{"formula": "Sr2CaIn2Sb4", "sg": "#12", "xc": "HSE", "mean density of states in a window of roughly ±0.4 eV centred on E_F [states/eV per atom]": 0.106}
{"formula": "Th2CuAgAsPO2", "sg": "#6", "case": "2/2 SL", "xc": "GGA-PBEsol", "mean density of states in a window of roughly ±0.4 eV centred on E_F [states/eV per atom]": 0.046}